Simulation summary

LaZrBiO₆ (P312) | hybrid DFT (HSE06) | theoretical smallest direct gap 3.592 eV
FrAu₂CuS₂ (C2/m) | TASK | mean electron effective mass 0.37 m_e
SnSi₆C (P3m1) | DFT (r2SCAN) (remark: without LO-TO splitting) | highest zone-center phonon frequency 599 cm-1
cesium niobate (CsNbO₃) (P4mm) | DFT (PBEsol) (remark: doubtful) | mean electron effective mass 0.48 m_e
Ti₃Au (P4/mmm), +2% (001) biaxial strain | DFT (r2SCAN) | lattice constant a 3.020 Å | lattice constant c 7.489 Å | density 8.277 g/cm³ | mean distance to the nearest neighbour 2.836 Å | shortest distance from Au to its first shell of neighbours 2.848 Å | longest distance from Au to its first shell of neighbours 3.020 Å
CdMg₂O₃ (P3m1) | hybrid DFT (HSE06) | theoretical band gap 2.51 eV
fluorite-type PtSn₂, under biaxial strain of +2% in the (111) plane, other dimensions fixed | DFT (PBEsol) | lowest optical phonon at the zone centre (negative if imaginary) 113.9 cm⁻¹
hexagonal delafossite ScCuO₂, under uniaxial strain of -3% in the [1-100] direction | r²SCAN+D3(BJ)-ATM (remark: without LO-TO splitting) | highest zone-center phonon frequency 755 cm-1
ordered Ga₀.₂Al₀.₈N (I4/m), under uniaxial strain of +1% in the [001] direction | DFT (r2SCAN) | volume 8.5 Å³/atom
ScCdAg₂ (P4mm) | DFT (PBEsol) | elastic constant C13 81.44 GPa | elastic constant C33 111.7 GPa | elastic constant C44 53.03 GPa | Drude plasma energy (mean over directions) 4.622 eV | Drude plasma energy (in the basal plane) 4.561 eV | Drude plasma energy (along c) 4.740 eV
TiZrIn (P6₃/mmc) | hybrid DFT (HSE06) (remark: without LO-TO splitting) | highest zone-center phonon frequency 243 cm-1
InGaAl₂O₆ (R-3) | r²SCAN+D3(BJ) | mean electron effective mass 0.34 m_e
RhCu₂Ag₂ (C2/m) | AM05 | density of states within about 0.4 eV of the Fermi level 0.645 states/eV per atom | energy of mixing from RhCu4 and RhAg4 in the I4/m structure 69.32 meV/atom
Cs₂K₂AgAuSb₂ (P-1) | DFT (r2SCAN) | hole mass (harmonic mean over directions) 3.165 m_e | highest zone-centre vibration of the computed cell 187.3 cm⁻¹ | energy of mixing from CsKAgSb and CsKAuSb in the P21/m structure 0.222 meV/atom
Fr₂Se₃ (Cmc2₁) | DFT (r2SCAN) | hole mass (harmonic mean over directions) 2.641 m_e
Zr₂Pd (Fmmm) | LAK | density of states within about 0.4 eV of the Fermi level 0.641 states/eV per atom